Calculated properties

Cr8Ba9Si4O30 (No. 155)
functional: r2SCAN+U
volumetric mass density: 4.70 g/cc

ZrI3 (zirconium triiodide) (No. 155)
functional: r2SCAN+D4
volumetric mass density: 5.18 g/cc
decomposition energy ΔEd (compound minus competing phases): 51 meV atom⁻¹
experimental value: ZrI3 (phase not stated): density 5.18 g/cm³

FeMn3O4F4 (No. 5)
functional: r2SCAN+U
volumetric mass density: 4.62 g/cc
decomposition energy ΔEd (compound minus competing phases): 21 meV atom⁻¹

Hf5Sc2O13 (No. 12)
functional: DFT-PBE
volumetric mass density: 6.99 g/cc
decomposition energy ΔEd (compound minus competing phases): 47 meV atom⁻¹
cohesive energy of the solid: 7.49 eV/atom